Simulation summary

According to r2SCAN meta-GGA, SnSi11 (tin silicide) (space group C222) (under 6 GPa) has a unit cell dimension a of 2.649 Å, a unit cell dimension b of 6.773 Å, a unit cell dimension c of 20.68 Å, a mass density of 3.828 g cm⁻³, an average nearest-neighbour interatomic distance of 2.459 Å and a distance from tin to the closest atom in its first coordination shell of 2.649 Å.
At the r²SCAN+D3(BJ) level, Mo2SSe3 (space group Imm2) shows a CBM effective mass of 0.65 mₑ.
According to DFT (PBEsol), Ta3NbSe10 (space group Pmm2) has a DOS near EF (about ±0.4 eV) of 0.456 states/eV per atom.
At the DFT (PBEsol) level, the Pd-In-Bi compound Pd4InBi (space group P-6m2) shows a mass density of 12.08 g cm⁻³, an average nearest-neighbour interatomic distance of 2.689 Å, a unit cell dimension a of 4.596 Å, a unit cell dimension c of 5.631 Å and a mean radius of the first coordination shell around the palladium site of 2.865 Å.